Cs2RbAlAs2 (Ibam) by DFT-HSE06 => calculated smallest valence-to-conduction band separation at the same k-point 1.23 eV, calculated band gap including spin-orbit coupling 1.23 eV
TbNiSb2 (P4/nmm) by DFT-r2SCAN => V/N 22 A^3/atom
tetragonal RhIrPt2 (P4mm, #99) by DFT-r2SCAN => average imaginary part of the interband relative permittivity (800–2500 nm) 94
tetragonal LaNi2Ge3 (I4/mmm, #139) by DFT-r2SCAN => ρλ product along the least favorable axis 39.1 ×10⁻¹⁶ Ω m²
orthorhombic Sr2NiPt2 (Immm, #71) by DFT-r2SCAN => ρλ product along the least favorable axis 42.9 ×10⁻¹⁶ Ω m²
monoclinic BiRhCl6 (C2, #5) by DFT-HSE06 => calculated energy band gap 2.7 eV
triclinic CuReF6 (P-1, #2) by DFT-r2SCAN => conduction-band effective mass 4.80 mₑ
monoclinic SrAs2 (P2_1/c, #14) by r2SCAN+rVV10 => conduction-band effective mass at 6° from the c axis 0.24 mₑ, electron effective mass m* along a direction tilted 6° from the reciprocal axis a* 0.74 mₑ, effective electron mass in the b direction 1.4 mₑ
KPaV2O8 (P-3m1) by DFT-r2SCAN => E_hull 0.0 meV per atom, cohesive energy of the solid 6.20 eV per atom, density ρ 3.83 g cm⁻³, formation energy E_f calculated with spin–orbit coupling (SOC) -2.932 eV per atom
VNi3Zn2 (P4/mmm) by DFT-r2SCAN => Drude plasma frequency 5.08 eV, √⟨v_F²⟩ 4.42 ×10⁵ m/s, ρ_0λ product 9.22 ×10⁻¹⁶ Ω m², minimum unscreened plasma frequency 5.02 eV, largest intraband plasma frequency 5.20 eV, electrical resistivity times electron mean free path (ρ·λ) for transport along the best axis 8.96 ×10⁻¹⁶ Ω m²
monoclinic iron phosphorus trisulfide (C2/m, #12) by r2SCAN+rVV10 shifted to the HSE06 gap => static index of refraction (electronic only) 2.54, optical permittivity ε_opt 6.43, index of refraction n for 589 nm light 2.73, zero-frequency electronic birefringence Δn(0) 0.582, birefringence value (Δn) at λ = 589 nm 0.840, Abbe number 6.2
monoclinic Sc6C2PS3 (C2/m, #12) by DFT-r2SCAN => absorption cross section per unit volume of a small sphere in water from 400 to 700 nm 10 μm²/μm³, absorption cross section per unit volume of a small sphere in water from 700 to 1350 nm 5.9 μm²/μm³
sillenite Bi12ZnO20 by DFT-r2SCAN => V/N 16 A^3/atom
orthorhombic Sc2ZrSe (Cmcm, #63) by DFT-r2SCAN => density of states at the Fermi level 0.80 per eV per atom
Ba6H8S (R-3) by DFT-r2SCAN => V/N 24 A^3/atom
monoclinic CsNa3Hg (P2_1/m, #11) by DFT-r2SCAN => interband contribution to ε_2 at 0.5 eV 35, interband contribution to ε_2 at 0.75 eV 38, interband contribution to ε_2 at 1 eV 24, interband contribution to ε_2 at 1.25 eV 17, interband contribution to ε_2 at 1.5 eV 12, interband contribution to ε_2 at 2 eV 5.0
Ba3Ga2Si2 (Immm) by DFT-r2SCAN => Ba 5p orbital occupancy per atom 6.0, band center ε_5p − E_F of occupied Ba states -13.91 eV, Ga 4s orbital occupancy per atom 1.2, band center ε_4s − E_F of occupied Ga states -6.60 eV, Ga 4p orbital occupancy per atom 2.6, band center ε_4p − E_F of occupied Ga states -2.67 eV
tetragonal SrLa4Te5 (I4/mmm, #139) by r2SCAN+rVV10 => interband contribution to ε_2 at 0.5 eV 22, interband contribution to ε_2 at 0.75 eV 5.9, interband contribution to ε_2 at 1 eV 3.2, interband contribution to ε_2 at 1.25 eV 2.2, interband contribution to ε_2 at 1.5 eV 2.5, interband contribution to ε_2 at 2 eV 3.2
rhombohedral Ca3Si9B36C (R3m, #160) by r2SCAN shifted to the HSE06 gap => index of refraction at 589 nm for light polarized perpendicular to the c-axis 3.13, refractive index for 589 nm light polarised parallel to the c-axis 3.05
monoclinic Mg8Pd2Cu (C2/m, #12) by DFT-r2SCAN => average Bader charge of Mg 1.41 e, average Bader charge of Pd -3.91 e, average Bader charge of Cu -3.45 e
orthorhombic Hf2FeB2 (Cmmm, #65) by DFT-r2SCAN => Drude plasma frequency 4.04 eV, √⟨v_F²⟩ 4.31 ×10⁵ m/s, ρ_0λ product 13.9 ×10⁻¹⁶ Ω m², minimum unscreened plasma frequency 2.63 eV, largest intraband plasma frequency 4.70 eV, electrical resistivity times electron mean free path (ρ·λ) for transport along the best axis 10.2 ×10⁻¹⁶ Ω m²
monoclinic K3InF6 (P2_1/c, #14) by DFT-r2SCAN => ΔE_f -3.0 eV per atom
tetragonal CaLa2MgIr (P4/mmm, #123) by DFT-r2SCAN => interband contribution to ε_2 at 3 eV 8.0, interband contribution to ε_2 at 5 eV 4.5
rhombohedral MnTa4S10 (R3m, #160) by r2SCAN+rVV10 => D(E_F) with spin-orbit interaction 0.41 per eV per atom, SOC-corrected cohesive energy 5.46 eV per atom